{"formula": "trigonal Pd₃P₂S₈", "sg": "P-3m1", "case": "substitutional Gd impurity at the Pd site (Gd_Pd), in the growth that favours it most", "xc": "r²SCAN+rVV10 with HSE06 band edges", "defect formation energy at the valence band maximum (q = +1) [eV]": 0.42}
{"formula": "ErIr3B2", "sg": "P6/mmm", "xc": "DFT (r2SCAN)", "electric field gradient (EFG) V_zz at iridium nuclei [×10²¹ V/m²]": 17.0, "EFG asymmetry parameter η at the Ir site": 0.49, "Ir quadrupolar coupling magnitude [MHz]": 335, "highest nuclear quadrupole resonance frequency of iridium [MHz]": 174, "electric field gradient (EFG) V_zz at boron nuclei [×10²¹ V/m²]": -0.33}
{"formula": "eldfellite-type NaVS₂O₈", "case": "at 300 K", "xc": "r²SCAN+U", "median lifetime of heat-carrying phonons along the direction of highest thermal conductivity [ps]": 1.3}
{"formula": "rhombohedral NdRbTe₂", "sg": "R-3m", "xc": "r²SCAN + SOC", "intrinsic carrier density at 600 K [cm⁻³]": 2.4e+14}
{"formula": "triclinic SnPuBr₅", "sg": "P-1", "xc": "r²SCAN+rVV10", "m(Pu) [Bohr magnetons]": 4.80}
{"formula": "Pd5Pt3", "sg": "I-4m2", "xc": "r²SCAN + SOC", "magnetocrystalline anisotropy constant [MJ/m³]": 1.04, "E_MAE [meV per magnetic atom]": 0.097, "magnetic anisotropy field H_K [T]": 7.8, "magnetic hardness parameter κ": 3.43, "theoretical limit of the magnetic energy product (BH)_max [kJ/m³]": 22}
{"formula": "4H SiC(0001)A on Pnma CaH2(001)", "xc": "r²SCAN+rVV10 with HSE06 band edges", "valence band offset ΔE_v (positive if lower in CaH₂) [eV]": 0.95, "conduction band offset ΔE_c (positive if lower in CaH₂) [eV]": 0.03}
{"formula": "rhombohedral FeCo₂NiSe₆", "sg": "R3", "xc": "r²SCAN + SOC", "orbital moment of Ni for c-axis magnetisation [Bohr magnetons]": 0.029}
{"formula": "tetragonal Al₁₄Ca₁₂O₃₃", "sg": "I-4", "case": "holes", "xc": "r²SCAN + SOC", "remark": "The holes are so heavy that they may hop rather than move in bands, which the calculation assumes", "thermopower at 900 K for a doping level of 1e+21 cm⁻³ [μV/K]": 114}
{"formula": "a-SnSe (atomic ratio Sn:Se = 8:92)", "xc": "r²SCAN with HSE06's shift", "remark": "a learned potential made the glass; this method failed a lab check: Tauc gap, between like materials", "calculated optical band gap E_g from the Tauc plot [eV]": 1.378}
{"formula": "tetragonal CoYC", "sg": "P4₂/mmc", "xc": "r²SCAN + SOC", "magnetocrystalline anisotropy constant [MJ/m³]": -0.25, "E_MAE [meV per magnetic atom]": -0.071}
{"formula": "tetragonal PtHfCa", "sg": "P4/nmm", "xc": "DFT (r2SCAN)", "electric field gradient (EFG) V_zz at hafnium nuclei [×10²¹ V/m²]": 13.7}
{"formula": "tetradymite-type Sb₂Te₂Se", "case": "electrons", "xc": "r²SCAN + SOC", "remark": "The undoped crystal's own electrons and holes change the coefficient by 10 μV/K or more up to 10¹⁸ per cm³ at 300 K, up to 10¹⁹ at 600 K and up to 10¹⁹ at 900 K, and the second set's often at heavier doping and lower temperature too. Those values, of which some even have their sign reversed, hang on the gap, and on giving electrons and holes the same relaxation time. r2SCAN usually makes a gap too narrow. HSE06 gives these bands a gap of 0.03 eV", "maximum S²σ/τ at 600 K for abs(S) ≥ 100 μV/K [×10¹⁰ W/(m K² s)]": 18}
{"formula": "TaAs(001) on Bi₁₂GeO₂₀(100)", "xc": "r²SCAN+rVV10", "remark": "this method failed a lab check: work of separation", "W_sep [J/m2]": 1.38}
{"formula": "monoclinic Cr₂CeRbO₈", "sg": "C2/m", "xc": "hybrid DFT (HSE06)", "largest magnitude of the magnetisation integrated over one Ce-centred atomic sphere [Bohr magnetons]": 0.94}
{"formula": "ZrGeTe₄(010) contacted by NiAs(10-11)", "xc": "r²SCAN+rVV10 with HSE06 band edges", "remark": "this method failed a lab check: a barrier's change between two metals on one substrate", "Schottky barrier to the valence band [eV]": 0.06}
{"formula": "orthorhombic Ru₂FeLa₂", "sg": "Immm", "xc": "r²SCAN + SOC", "orbital moment of La for c-axis magnetisation [Bohr magnetons]": -0.005, "orbital moment of Fe for c-axis magnetisation [Bohr magnetons]": 0.055, "Fe orbital moment for magnetization along the b axis [Bohr magnetons]": 0.057}
{"formula": "rhombohedral AuNiSe₂", "sg": "R-3m", "xc": "DFT (r2SCAN)", "electric field gradient (EFG) V_zz at gold nuclei [×10²¹ V/m²]": -39.5, "EFG asymmetry parameter η at the Au site": 0.00}
{"formula": "a-InSbSe (atomic ratio In:Sb:Se = 17:13:70)", "xc": "DFT (r2SCAN)", "static dielectric constant": 17.266}
{"formula": "MgBeSn2As4", "sg": "I-4", "case": "As vacancy", "xc": "DD-RSH-CAM", "E(+1/0) - E_VBM [eV]": 0.26, "E_CBM - E(+1/0) [eV]": 1.07, "E(0/-1) - E_VBM [eV]": 0.57, "E_CBM - E(0/-1) [eV]": 0.76}
{"formula": "orthorhombic Au₂O₇Te₂", "sg": "Pba2", "xc": "r²SCAN+rVV10", "electric field gradient (EFG) V_zz at gold nuclei [×10²¹ V/m²]": -5.57, "EFG asymmetry parameter η at the Au site": 0.54, "Au quadrupolar coupling magnitude [MHz]": 73.6, "highest nuclear quadrupole resonance frequency of gold [MHz]": 38.6}
{"formula": "MgSnN2", "sg": "Pna21", "xc": "DFT (r2SCAN)", "m_pol (holes) [m0]": 1.7}
{"formula": "triclinic Ta₂Bi₄O₁₁", "sg": "P-1", "case": "Ta antisite on the Bi site (Ta_Bi), site 2i at 0.25 0.87 0.02, in the growth that favours it most", "xc": "r²SCAN with HSE06 band edges", "remark": "further charges may be stable", "defect formation energy at the valence band maximum (q = +1) [eV]": -0.36}
{"formula": "orthorhombic Pt₅Mn₃", "sg": "Cmmm", "xc": "r²SCAN + SOC", "magnetocrystalline anisotropy constant [MJ/m³]": 0.28, "E_MAE [meV per magnetic atom]": 0.070, "magnetic anisotropy field H_K [T]": 1.7, "magnetic hardness parameter κ": 1.42, "theoretical limit of the magnetic energy product (BH)_max [kJ/m³]": 35}
{"formula": "tetragonal Ir₄Th₂LiSi₃", "sg": "P-4m2", "xc": "DFT (r2SCAN)", "EFG asymmetry parameter η at the Th site": 0.12}
{"formula": "2H-NbLiS₂", "xc": "HSE06 + SOC", "undoped thermopower at 600 K with ∇T along c [μV/K]": -216}
{"formula": "monoclinic PaMgNa₂Se₄", "sg": "P2/m", "xc": "r²SCAN+rVV10", "crystal binding energy relative to isolated atoms [eV atom⁻¹]": 4.25, "ρ_calc [g/cm^3]": 5.20}
{"formula": "orthorhombic Pt₂NiCo", "sg": "Pmmm", "xc": "DFT (r2SCAN)", "EFG asymmetry parameter η at the Co site": 0.59, "EFG asymmetry parameter η at the Ni site": 0.24}
{"formula": "orthorhombic IrURbO₆", "sg": "Imma", "xc": "DFT (r2SCAN)", "EFG asymmetry parameter η at the Rb site": 0.03, "electric field gradient (EFG) V_zz at iridium nuclei [×10²¹ V/m²]": 20.9, "EFG asymmetry parameter η at the Ir site": 0.05}
{"formula": "hexagonal Ir₃Rh₃V₂", "sg": "P-6m2", "xc": "DFT (r2SCAN)", "electric field gradient (EFG) V_zz at iridium nuclei [×10²¹ V/m²]": 6.47, "EFG asymmetry parameter η at the Ir site": 0.05, "Ir quadrupolar coupling magnitude [MHz]": 128, "highest nuclear quadrupole resonance frequency of iridium [MHz]": 63.9}
{"formula": "cubic Ba₄Sb₆O₁₉", "sg": "I23", "case": "H at an interstitial site (Hᵢ)", "xc": "r²SCAN with HSE06 band edges", "E(+1/0) - E_VBM [eV]": 2.73}
{"formula": "orthorhombic RhCr", "sg": "Pmma", "xc": "r²SCAN + SOC", "orbital magnetic moment of chromium with spins along [0.82 0 1] [Bohr magnetons]": 0.005, "orbital magnetic moment of chromium with spins along [1 0 −0.72] [Bohr magnetons]": 0.001}